When Ba<sub>2</sub>HfOS<sub>3</sub> (No. 71) is calculated with AM05, the elastic-constant Debye temperature T<sub>D</sub> is 292.7 K.
We ran GGA-PBEsol on the magnesium indium manganese sulfide Mg<sub>2</sub>In<sub>3</sub>MnS<sub>8</sub> (No. 166) (P = 1 GPa) and found that its volume is 21 Å3/atom.
When intermetallic AgCu (No. 166) (+1.5% [0001] uniaxial strain) is calculated with r²SCAN, the density of states N(E) averaged over approximately E<sub>F</sub> ± 0.2 eV is 0.272 states/eV per atom, the Fermi-surface average of v<sub>F</sub> is 12.87 10⁵ m/s, the strain energy is 1.565 meV per atom and the uniaxial tensile stress (negative in compression) is 2.490 GPa.
When ordered Cs<sub>0.75</sub>Na<sub>0.25</sub>Te (No. 71) is calculated with SevenNet-l3i5 (machine-learned potential), the formation enthalpy is -0.8 eV atom⁻¹.
We ran MACE-MPA-0 (machine-learned potential) on intermetallic RuNi<sub>3</sub>Cu<sub>4</sub> (No. 35) and found that its bulk elastic modulus is 163 GPa.
We ran OFR2 on Mg<sub>2</sub>SnGe<sub>2</sub>O<sub>8</sub> (No. 12) and found that its harmonic mean of the directional hole effective masses is 2.866 m₀.
We ran PET-OMat-S (machine-learned potential) on intermetallic Ba<sub>2</sub>CoAu (No. 160) and found that its volume is 38 Å3/atom.
We ran MACE-MPA-0 (machine-learned potential) on TiCoCu (Cmcm) and found that its VRH shear modulus G is 43.44 GPa, its E<sub>VRH</sub> is 118.7 GPa, its ν<sub>VRH</sub> is 0.367, its polycrystalline longitudinal elastic wave velocity v<sub>l</sub> is 5.297 km s⁻¹, its polycrystalline shear wave velocity is 2.431 km s⁻¹ and its elastic-constant Debye temperature T<sub>D</sub> is 348.4 K.